HfTiS4 in R-3m was studied in DFT (PBEsol), where its ρ_calc equals 5.807 g/cm^3, its mean nearest-neighbour (NN) spacing equals 2.469 Å, its lattice constant a equals 4.590 Å, its lattice parameter c equals 16.68 Å and its mean first-shell distance at the S site equals 2.804 Å. Within HSE06@PBE, Hg3AsSe4I in P63mc (at 3 GPa) is found to have a calculated lowest direct band-gap energy E_dir of 2.102 eV. Within DFT-LDA, Ca₂AuInO₄ in P4/mmm, No. 123 is found to have a DOS within ~0.2 eV of EF of 0.153 states/eV per atom. Within DFT (PBE), TiSi in Cmmm, No. 65 (-3% biaxial strain in the (001) plane) is found to have a mean atomic volume of 14.1 A^3/atom. Within RPBE, ScNbH2 in Pmmm (+2.4% uniaxial strain along [100], other dimensions held) is found to have a DOS within ~0.2 eV of EF of 0.476 states/eV per atom. Within DFT (PBEsol), Y2TaNbO8 in C2 (+1.5% uniaxial strain along [001]) is found to have a direction-averaged hole mass mh (harmonic mean) of 1.710 m_0, an energy difference ΔE with respect to the unstrained lattice of 2.079 meV atom⁻¹ and a longitudinal stress in uniaxial tension (+) or compression (−) of 3.689 GPa. IrPt₃Ge₂Si₂ in Pm, No. 6 was studied in DFT (PBE), where its DOS within ~0.2 eV of EF equals 0.272 states/eV per atom. Within DFT (PBE), NiPd in R-3m, No. 166 is found to have a mean atomic volume of 13.4 A^3/atom.